Calculated properties

Calculations on MgSc3Mn2 in P4/mmm with PBEsol yield a volume per atom of 18.1 Å3/atom. With r²SCAN+rVV10, we obtain for PdAuAgIn in I-4m2 a volume per atom of 17.1 Å3/atom.